1. vacancy-compensated Ga-doped Hf0.5Zr0.5O2 (monoclinic, P21/c) with 6.25% Ga on cation sites and 1.56% vacancies on O sites, in-plane lattice fixed to the polar phase's (001) plane at 0% biaxial strain, most stable orientation of this phase, one Hf15Zr15Ga2O63 special quasirandom structure: DFT (PBEsol) (remark: not checked against measurements) mean static permittivity (at fixed strain) 19.4, static permittivity normal to the film (at fixed strain, with its long axis along the film's normal and its twofold axis in the film's plane) 16.5, mean optical permittivity 5.09, lowest principal static permittivity (at fixed strain) 16.2, middle principal static permittivity (at fixed strain) 20.7, highest principal static permittivity (at fixed strain) 21.3